r²SCAN + spin-orbit coupling run on C13H8F2N4S (C2/c) finished: valence spin splitting = 0.00 meV, valence spin splitting coefficient α = 0.00 eV Å, conduction spin splitting = 0.00 meV, conduction spin splitting coefficient α = 0.00 eV Å
r²SCAN + spin-orbit coupling run on Sr2Zn(SeO3)3 (P-1) finished: valence spin splitting = 0.00 meV, valence spin splitting coefficient α = 0.00 eV Å, conduction spin splitting = 0.00 meV, conduction spin splitting coefficient α = 0.00 eV Å
r²SCAN + spin-orbit coupling run on Na4CuAgAs2 (C2/m) finished: valence spin splitting = 0.00 meV, valence spin splitting coefficient α = 0.00 eV Å, conduction spin splitting = 0.00 meV, conduction spin splitting coefficient α = 0.00 eV Å
r²SCAN + spin-orbit coupling run on La2YTaO7 (Cmcm) finished: valence spin splitting = 0.00 meV, valence spin splitting coefficient α = 0.00 eV Å, conduction spin splitting = 0.00 meV, conduction spin splitting coefficient α = 0.00 eV Å
r²SCAN + spin-orbit coupling run on Li2RaSe2 (I4/mmm) finished: valence spin splitting = 0.00 meV, valence spin splitting coefficient α = 0.00 eV Å, conduction spin splitting = 0.00 meV, conduction spin splitting coefficient α = 0.00 eV Å
r²SCAN + spin-orbit coupling run on C10H10Cl2N2 (C2/c) finished: valence spin splitting = 0.00 meV, valence spin splitting coefficient α = 0.00 eV Å, conduction spin splitting = 0.00 meV, conduction spin splitting coefficient α = 0.00 eV Å
r²SCAN + spin-orbit coupling run on Y3AsTe3 (P6_3/m) finished: valence spin splitting = 0.00 meV, valence spin splitting coefficient α = 0.00 eV Å, conduction spin splitting = 0.00 meV, conduction spin splitting coefficient α = 0.00 eV Å
r²SCAN + spin-orbit coupling run on Na2UW2O10 (P-1) finished: valence spin splitting = 0.00 meV, valence spin splitting coefficient α = 0.00 eV Å, conduction spin splitting = 0.00 meV, conduction spin splitting coefficient α = 0.00 eV Å
r²SCAN + spin-orbit coupling run on C16H14F2N2O2 (P-1) finished: valence spin splitting = 0.00 meV, valence spin splitting coefficient α = 0.00 eV Å, conduction spin splitting = 0.00 meV, conduction spin splitting coefficient α = 0.00 eV Å
r²SCAN + spin-orbit coupling run on Sr4Bi2O (P21/m) finished: valence spin splitting = 0.00 meV, valence spin splitting coefficient α = 0.00 eV Å, conduction spin splitting = 0.00 meV, conduction spin splitting coefficient α = 0.00 eV Å
r²SCAN + spin-orbit coupling run on SrCa2(PO4)2 (R-3m) finished: valence spin splitting = 0.00 meV, valence spin splitting coefficient α = 0.00 eV Å, conduction spin splitting = 0.00 meV, conduction spin splitting coefficient α = 0.00 eV Å
r²SCAN + spin-orbit coupling run on CsY5S8 (C2/m) finished: valence spin splitting = 0.00 meV, valence spin splitting coefficient α = 0.00 eV Å, conduction spin splitting = 0.00 meV, conduction spin splitting coefficient α = 0.00 eV Å
r²SCAN + spin-orbit coupling run on Rb2Sr(SeO4)2 (R-3m) finished: valence spin splitting = 0.00 meV, valence spin splitting coefficient α = 0.00 eV Å, conduction spin splitting = 0.00 meV, conduction spin splitting coefficient α = 0.00 eV Å
r²SCAN + spin-orbit coupling run on SrGa2I8 (C2/m) finished: valence spin splitting = 0.00 meV, valence spin splitting coefficient α = 0.00 eV Å, conduction spin splitting = 0.00 meV, conduction spin splitting coefficient α = 0.00 eV Å
r²SCAN + spin-orbit coupling run on NaBiWO4(SO4) (I-4) finished: valence spin splitting = 0.00 meV, valence spin splitting coefficient α = 0.09 eV Å, conduction spin splitting = 400 meV
r²SCAN + spin-orbit coupling run on K2P (R-3m) finished: valence spin splitting = 0.00 meV, valence spin splitting coefficient α = 0.00 eV Å, conduction spin splitting = 0.00 meV, conduction spin splitting coefficient α = 0.00 eV Å
r²SCAN + spin-orbit coupling run on Ba3Sc2O5S (P4/mmm) finished: valence spin splitting = 0.00 meV, valence spin splitting coefficient α = 0.00 eV Å, conduction spin splitting = 0.00 meV, conduction spin splitting coefficient α = 0.00 eV Å
r²SCAN + spin-orbit coupling run on Bi2TiO5 (Pnma) finished: valence spin splitting = 0.00 meV, valence spin splitting coefficient α = 0.00 eV Å, conduction spin splitting = 0.00 meV, conduction spin splitting coefficient α = 0.00 eV Å
r²SCAN + spin-orbit coupling run on AgPbSbS3 (P21/c) finished: valence spin splitting = 0.00 meV, valence spin splitting coefficient α = 0.00 eV Å, conduction spin splitting = 0.00 meV, conduction spin splitting coefficient α = 0.00 eV Å
r²SCAN + spin-orbit coupling run on K7Ta(SO4)6 (R-3) finished: valence spin splitting = 0.00 meV, valence spin splitting coefficient α = 0.00 eV Å, conduction spin splitting = 0.00 meV, conduction spin splitting coefficient α = 0.00 eV Å
r²SCAN + spin-orbit coupling run on Mg2Te3 (C2/c) finished: valence spin splitting = 0.00 meV, valence spin splitting coefficient α = 0.00 eV Å, conduction spin splitting = 0.00 meV, conduction spin splitting coefficient α = 0.00 eV Å
r²SCAN + spin-orbit coupling run on α-Tl2TeO3 finished: valence spin splitting = 0.00 meV, valence spin splitting coefficient α = 0.00 eV Å, conduction spin splitting = 0.00 meV, conduction spin splitting coefficient α = 0.00 eV Å
r²SCAN + spin-orbit coupling run on BaSr2I6 (C2/m) finished: valence spin splitting = 0.00 meV, valence spin splitting coefficient α = 0.00 eV Å, conduction spin splitting = 0.00 meV, conduction spin splitting coefficient α = 0.00 eV Å
r²SCAN + spin-orbit coupling run on Sr2CdI6 (P-31m) finished: valence spin splitting = 0.00 meV, valence spin splitting coefficient α = 0.00 eV Å, conduction spin splitting = 0.00 meV, conduction spin splitting coefficient α = 0.00 eV Å